## SnNiAg (F-43m, no. 216)
rSCAN results
calculated band gap: 0.00 eV

## β-tridymite SiO2 (P63/mmc), +2.4% shear strain between [1-100] and [0001]
HSE06 results
calculated band gap: 7.18 eV
observed: unstrained SiO2 (amorphous, fused silica): band gap = 9.0 eV (298 K)

## Mn₃SO₈ (P2, no. 3)
r2SCAN-L results
remark: not the ground state
calculated band gap: 0.00 eV

## C₁₄H₄Se₁₂ (P2₁, no. 4)
LDA results
calculated band gap: 1.12 eV

## HfAlS2 (R-3m), on the lattice of HfInS2
HSE06 results
calculated band gap: 0.00 eV

## C₂₂H₂₄S₂ (P-1, no. 2), under 3 GPa
GW (G0W0@r2SCAN) results
calculated band gap: 4.04 eV

## In₄B₂P₅Sb (P3m1, no. 156), in the unit cell of Ga₄B₂P₅Sb
HSE06 results
calculated band gap: 0.00 eV

## Ti₃Br₂Cl₄ (P3m1, no. 156)
HSE06+D3 results
calculated band gap: 0.89 eV